compound & functional & remark & result \\
\hline
Pnma SrCO3(100) on R-3m Ba3V2O8(0001), fit 2 & r²SCAN+rVV10 & - & work of separation 0.494 J/m²; shortest distance across 2.60 Å; interface dipole 1.33 eV \\
anti-K2NiF4-type Ca4P2O(001)/tetragonal Sr4P2O(001) & r²SCAN+rVV10 & - & work of separation 0.676 J/m²; shortest distance across 2.92 Å; interface dipole 0.266 eV \\
P63/mmc Hf3Al3C5(0001) on R-3c AlF3(10-11) & r²SCAN+rVV10 & this method failed a lab check: work of separation & work of separation 1.90 J/m² \\
cubic ScPt(110)/orthorhombic Y3Ge4(001) & r²SCAN+rVV10 & - & work of separation 2.08 J/m²; shortest distance across 2.47 Å; contact potential 0.713 eV \\
D019 Ti3Al(0001)/tetragonal Nb5Si3(101) & r²SCAN+rVV10 & - & work of separation 4.20 J/m²; shortest distance across 2.60 Å; contact potential 0.387 eV \\
bct In(001)/body-centered cubic Nb(100) & r²SCAN+rVV10 & - & work of separation 3.00 J/m²; shortest distance across 2.98 Å; contact potential 0.328 eV \\
orthorhombic YSi(111)/rhombohedral AgInO2(01-12) & r²SCAN+rVV10 & this method failed a lab check: work of separation & work of separation 2.01 J/m² \\
Pm-3n V3Sn(110) on Fm-3m Au(111), fit 3 & r²SCAN+rVV10 & - & work of separation 4.27 J/m²; shortest distance across 2.60 Å; contact potential -1.30 eV \\
orthorhombic Sb2Se3(100)/cubic Ge(100), coincidence cell 2 & r²SCAN+rVV10 & - & work of separation 0.771 J/m²; shortest distance across 2.50 Å; interface dipole -0.339 eV \\
tetragonal FePt(101)/trigonal Ta2C(0001) & r²SCAN+rVV10 & - & work of separation 5.11 J/m²; shortest distance across 2.55 Å; contact potential -0.196 eV \\
monoclinic NdS2(100)/cubic BaSnO3(100) & r²SCAN+rVV10 & - & work of separation 2.12 J/m²; shortest distance across 2.46 Å; interface dipole 2.16 eV \\
P63/mmc PtSb(10-10) on Cm AlGa3N4(010) [wurtzite (11-20)] & r²SCAN+rVV10 & this method failed a lab check: work of separation & work of separation 1.09 J/m² \\
Pn-3m SiC2N4(110) on P42/mnm SnO2(110) & r²SCAN+rVV10 & - & work of separation 1.27 J/m²; shortest distance across 1.65 Å; interface dipole -0.286 eV \\
Pnna SnWO4(010) on R-3c RhF3(01-12) & r²SCAN+rVV10 & - & work of separation 1.53 J/m²; shortest distance across 2.16 Å \\
hexagonal WN(0001)/tetragonal KAlF4(001), coincidence cell 2 & r²SCAN+rVV10 & this method failed a lab check: work of separation & work of separation 0.239 J/m² \\
orthorhombic CuTe(001)/cubic GaSb(110) & r²SCAN+rVV10 & this method failed a lab check: work of separation & work of separation 0.205 J/m² \\
tetragonal Ca4Sb2O(001)/cubic Si(100), coincidence cell 2 & r²SCAN+rVV10 & - & work of separation 0.983 J/m²; shortest distance across 2.67 Å; interface dipole -1.63 eV \\
R-3m Sr2NI(0001) on I-42d CuGaSe2(101) & r²SCAN+rVV10 & - & work of separation 0.253 J/m²; shortest distance across 2.73 Å; interface dipole -0.343 eV \\
cubic MgAl2O4(110)/cubic ZnSe(110) & r²SCAN+rVV10 & - & work of separation 0.995 J/m²; shortest distance across 1.97 Å; interface dipole -0.957 eV \\
Ia-3 Y2O3(110) on Fm-3m PbSe(110) & r²SCAN+rVV10 & - & work of separation 0.748 J/m²; shortest distance across 2.26 Å; interface dipole -1.14 eV \\
B2 NdCd(110)/face-centered cubic Au(111) & r²SCAN+rVV10 & - & work of separation 2.69 J/m²; shortest distance across 2.75 Å; contact potential -1.69 eV \\
α-Tl(0001)/tetragonal Ti2N(110) & r²SCAN+rVV10 & - & work of separation 2.62 J/m²; shortest distance across 2.88 Å; contact potential 0.314 eV \\
L21 Co2FeGa(110)/monoclinic Ba3As14(010) & r²SCAN+rVV10 & this method failed a lab check: work of separation & work of separation 1.97 J/m² \\
fcc Ni(111)/body-centered cubic K(111) & r²SCAN+rVV10 & - & work of separation 1.19 J/m²; shortest distance across 2.99 Å; contact potential 2.63 eV \\